crystal; space group; functional; remark; energy of mixing from FePd8Cu2 and FePd8Ni2 in the C2/m structure [meV/atom]
intermetallic FePd8CuNi; #8; HSE06; doubtful: it includes the strain energy of another functional's geometry; -3.432